We ran r2SCAN+rVV10 on r2SCAN geometries on borosilicate glass (4 B : 15 Si) with a single Ag interstitial (ensemble mean over amorphous models, lowest-energy site in each) (remark: not checked against measurements; the glass is a bond-switching model) and found that its (+/0) thermodynamic transition level above the valence band edge is 3.96 eV and its (0/-) thermodynamic transition level above the valence band edge is 4.91 eV.
When a platinum-for-tantalum substitution in ferroelectric lithium tantalate (R3c, no. 161) is calculated with HSE06 (remark: spin-orbit coupling matters here, and is left out; less sure for a partly filled d or f shell; the carriers may be the host's own; a charge may not be stable; the host's gap is unsure), the (3+/2+) thermodynamic transition level above the valence band edge is 0.57 eV and the (3+/2+) thermodynamic transition level below the conduction band edge is 4.86 eV.
When the complex formed by a germanium-for-silicon substitution and a germanium-for-silicon substitution in beta-silicon nitride (P63/m, no. 176) (spin-polarized, total moment 1 μB at charge state -1 and 0 μB at charge state -2, not the lowest-energy structure but a metastable one at charge state -2) is calculated with HISS (remark: one charge is never the lowest (negative U); this method missed its lab check), the (-/2-) thermodynamic transition level above the valence band edge is 5.84 eV and the (-/2-) thermodynamic transition level below the conduction band edge is 0.78 eV.
When the complex formed by a nitrogen-for-oxygen substitution and a vacancy on the oxygen sublattice in monoclinic hafnia (O sites with 4 Hf ligands, mean bond length 2.20 Å, and 3 Hf ligands, mean bond length 2.08 Å, net spin moment 0 μB when the charge is +1 and 1 μB when it is 0) is calculated with HSE06, the (+/0) thermodynamic transition level above the valence band edge is 4.06 eV and the (+/0) thermodynamic transition level below the conduction band edge is 1.66 eV.
When boron at an interstitial site in 3R-molybdenum disulphide (R3m, no. 160) is calculated with DD-RSH-CAM (remark: a lower state may be missing; a charge may not be stable; this method missed its lab check), the (-/2-) thermodynamic transition level above the valence band edge is 1.26 eV and the (-/2-) thermodynamic transition level below the conduction band edge is 0.06 eV.
We ran HSE06 on Co_Mo–V_Se complex in free-standing monolayer 2H-MoSe2 (remark: a charge is only barely stable; such values missed their lab check) and found that its (-/2-) thermodynamic transition level above the valence band edge is 1.93 eV, its (-/2-) thermodynamic transition level below the conduction band edge is 0.05 eV and its (-1/-2) transition level referenced to vacuum is -3.80 eV.
We ran HISS on the complex formed by an arsenic-for-silicon substitution and hydrogen at an interstitial site in 4H-silicon carbide (k-type Si site, M = 1 μB (q = +1), M = 0 μB (q = 0), metastable structure at q = +1) (remark: one charge is never the lowest (negative U); this method missed its lab check) and found that its (+/0) thermodynamic transition level above the valence band edge is 0.88 eV and its (+/0) thermodynamic transition level below the conduction band edge is 2.80 eV.
When the complex formed by an iron-for-gallium substitution and a magnesium-for-gallium substitution in β-gallium(III) oxide (C2/m, no. 12) (ground-state structure at each charge state q) is calculated with DD-r2SCAN (remark: not checked against measurements), the (0/-) thermodynamic transition level above the valence band edge is 1.53 eV, the pressure coefficient of ε(0/-1) − EV is 19 meV/GPa and the shift per unit pressure of the (0/-1) trap depth measured from the conduction band edge, EC − ET is 26 meV/GPa.
When a lone Pt adatom on free-standing Cairo-pentagonal monolayer PdSe2 is calculated with HSE06 (remark: the same atoms are lower as another defect; such values missed their lab check), the (0/-) thermodynamic transition level above the valence band edge is 1.50 eV, the (0/-) thermodynamic transition level below the conduction band edge is 0.72 eV and the (0/-1) transition level referenced to vacuum is -4.48 eV.
When platinum at an interstitial site in corundum (aluminum oxide) (spin-polarized, total moment 0 μB at charge state 0 and 1 μB at charge state -1, not the lowest-energy structure but a metastable one at charge state 0) is calculated with HISS (remark: one charge is never the lowest (negative U); this method missed its lab check), the (0/-) thermodynamic transition level above the valence band edge is 7.36 eV and the (0/-) thermodynamic transition level below the conduction band edge is 2.09 eV.
When a germanium-for-zinc substitution in sphalerite (zinc sulphide) is calculated with G0W0@r2SCAN + r2SCAN relaxation energies (remark: a charge may not be stable; the host's gap may be too narrow; not converged with the cell's size; not checked against measurements), the (2+/+) thermodynamic transition level above the valence band edge is 1.77 eV and the (+/0) thermodynamic transition level above the valence band edge is 1.91 eV.
We ran HISS on an oxygen interstitial in hexagonal lanthana (spin-polarized, total moment 0 μB at charge state 0 and 1 μB at charge state -1, not the lowest-energy structure but a metastable one at charge state 0) (remark: one charge is never the lowest (negative U); this method missed its lab check) and found that its (0/-) thermodynamic transition level above the valence band edge is 2.64 eV and its (0/-) thermodynamic transition level below the conduction band edge is 3.25 eV.
When Co_Zr defect in a free-standing 1T-ZrS2 monolayer is calculated with dielectric-dependent range-separated hybrid r2SCAN (remark: the defect holds the carrier little better than the perfect sheet does; a charge is only barely stable; such values missed their lab check), the (2+/+) thermodynamic transition level above the valence band edge is 0.30 eV, the (2+/+) thermodynamic transition level below the conduction band edge is 2.55 eV and the (+2/+1) transition level referenced to vacuum is -7.20 eV.
We ran DD-r2SCAN on the complex formed by a zinc-for-aluminum substitution and hydrogen at an interstitial site in 2H-aluminum nitride (μ_tot(q = -1) = 1 μB, μ_tot(q = -2) = 0 μB) (remark: one charge is never the lowest (negative U); the pair isn't bound at some charges) and found that its (-/2-) thermodynamic transition level above the valence band edge is 3.36 eV and its (-/2-) thermodynamic transition level below the conduction band edge is 3.29 eV.
When titanium at an interstitial site in 2H-molybdenum ditelluride (P63/mmc, no. 194) is calculated with HSE06 (remark: a lower state may be missing; less sure for a partly filled d or f shell; a charge may not be stable; this method missed its lab check), the (2+/0) thermodynamic transition level above the valence band edge is 0.19 eV, the (2+/0) thermodynamic transition level below the conduction band edge is 1.02 eV, the (-/2-) thermodynamic transition level above the valence band edge is 1.13 eV and the (-/2-) thermodynamic transition level below the conduction band edge is 0.08 eV.
We ran r2SCAN with HSE06 band edges on a calcium-for-boron substitution in cubic boron arsenide (remark: this method missed its lab check) and found that its (0/-) thermodynamic transition level above the valence band edge is 0.82 eV and its (0/-) thermodynamic transition level below the conduction band edge is 1.01 eV.
When Pt on Ga's site in Ga3AlP4 (P-43m) (an ordered alloy) is calculated with HSE06 (remark: spin-orbit coupling matters here, and is left out; less sure for a partly filled d or f shell; a charge may not be stable), the (2-/3-) thermodynamic transition level above the valence band edge is 2.25 eV and the (2-/3-) thermodynamic transition level below the conduction band edge is 0.03 eV.
When Fe on Mg's site in MgZn3Se4 (P-43m) (an ordered alloy) is calculated with r2SCAN with HSE06 band edges (remark: less sure for a partly filled d or f shell; the host's gap may be too narrow; this method missed its lab check), the (+/0) thermodynamic transition level above the valence band edge is 0.99 eV and the (+/0) thermodynamic transition level below the conduction band edge is 1.65 eV.
When a niobium-for-magnesium substitution in orthorhombic ordered Mg0.5Zn0.5O (Pmc21, no. 26) (ordered alloy) is calculated with HSE06 (remark: a less sure level; less sure for a partly filled d or f shell; the host's gap may be too narrow), the (3+/2+) thermodynamic transition level above the valence band edge is 2.48 eV and the (3+/2+) thermodynamic transition level below the conduction band edge is 1.38 eV.
When a platinum-for-zinc substitution in cubic ordered Mg0.125Zn0.875Se (F-43m, no. 216) (atomically ordered alloy, substitution at the 4b Wyckoff site, 4 neighbouring Se atoms, average site–Se distance 2.47 Å) is calculated with r2SCAN with HSE06 band edges (remark: spin-orbit coupling matters here, and is left out; less sure for a partly filled d or f shell; a charge may not be stable; the host's gap may be too narrow), the (-/2-) thermodynamic transition level above the valence band edge is 2.25 eV and the (-/2-) thermodynamic transition level below the conduction band edge is 0.25 eV.
We ran DD-RSH-CAM on cerium on a lattice site in diamond-cubic germanium (Fd-3m, no. 227) (remark: an unsure finite-size correction; spin-orbit coupling matters here, and is left out; less sure for a partly filled d or f shell; a charge may not be stable; not converged with the cell's size; this method missed its lab check) and found that its (+/0) thermodynamic transition level above the valence band edge is 0.02 eV, its (+/0) thermodynamic transition level below the conduction band edge is 0.69 eV, its (0/-) thermodynamic transition level above the valence band edge is 0.21 eV and its (0/-) thermodynamic transition level below the conduction band edge is 0.50 eV.
When Cr adatom on freestanding monolayer 1T-PtSe2 is calculated with dielectric-dependent range-separated hybrid r2SCAN (remark: the same atoms are lower as another defect; such values missed their lab check), the (+/0) thermodynamic transition level above the valence band edge is 1.20 eV, the (+/0) thermodynamic transition level below the conduction band edge is 1.28 eV, the (+1/0) transition level referenced to vacuum is -5.25 eV, the (0/-) thermodynamic transition level above the valence band edge is 1.91 eV, the (0/-) thermodynamic transition level below the conduction band edge is 0.56 eV and the (0/-1) transition level referenced to vacuum is -4.53 eV.
When a vacancy on the scandium sublattice in cubic scandia (Ia-3, no. 206) (6-fold O-coordinated Sc site, mean distance 2.12 Å, total magnetic moment 1 μB for q = +2 and 0 μB for q = +1) is calculated with r2SCAN (remark: the same atoms are lower as another defect; the spin is unsure; may be a broken-symmetry spin state; this method missed its lab check), the (2+/+) thermodynamic transition level above the valence band edge is 0.03 eV and the (2+/+) thermodynamic transition level below the conduction band edge is 4.41 eV.
When the complex formed by an aluminum-for-gallium substitution and a lithium-for-zinc substitution in monoclinic IGZO (InGaZnO4) (P2/m, no. 10) (cation-ordered structure, total magnetic moment 2 μB for q = +1 and 1 μB for q = 0) is calculated with HISS (remark: the pair isn't bound at some charges; this method missed its lab check), the (+/0) thermodynamic transition level above the valence band edge is 0.77 eV and the (+/0) thermodynamic transition level below the conduction band edge is 3.28 eV.